Calculated properties

clean m-HfO₂(-111), surface Hf atom (bonded to 6 O, and to O of the adsorbate; 1.3 Å below the adsorbate-free surface's top heavy atom) beside intact adsorbed MeOH, coverage 0.76 per nm² by PBEsol ΔSCF on r2SCAN+rVV10 geometries (remark: its lab check passed, but had no case like this; its calibration, in a metal, may not carry over; less sure for a transition metal in a compound) -> core-level Hf 4f7/2 binding energy (from the vacuum level of the adsorbate-free surface, calibrated to one measured line) 21.31 eV